DFT results

| crystal | space group | theory | result |
|---|---|---|---|
| In5GaAlP7 (indium gallium aluminum phosphide) | #160 | PET-OMat-S (machine-learned potential) | frequency of the lowest Γ-point optical mode (negative values denote imaginary frequencies) 32.84 cm-1 |
| B5AlN4P2 | #146 | PET-OMAD-S (machine-learned potential) | Voigt–Reuss–Hill shear modulus 133.0 GPa; aggregate Young's modulus Y (VRH) 315.4 GPa; elastic stiffness c11 519.5 GPa; elastic stiffness c12 126.8 GPa; elastic stiffness c13 69.16 GPa; elastic stiffness c33 170.6 GPa |
| AgRbK2Cl4 (silver rubidium potassium chloride) | #10 | DFT (PBEsol) | calculated E_gap 2.90 eV |
| Cu-Au-Sn compound CuAuSn8 | #21 | DFT (PBEsol) | volume per atom 24.0 Å³/atom |